DFT results

Q: What does optB88-vdW//rev-vdW-DF2 give for the reaction NH2NH* → NHNH* + H* on Ru(0001) precovered with 11.8 O per nm² (1.02 nm² cell) (remark: not checked against measurements)?
A: The reaction energy E_rxn, non-interacting separate adsorbates is 1.05 eV.

Q: What does rev-vdW-DF2 give for the reaction SiHBr* → SiBr* + H* on Si-terminated hexagonal MoSi2(10-11) (remark: not checked against measurements)?
A: The reaction energy E_rxn, non-interacting separate adsorbates is -0.49 eV.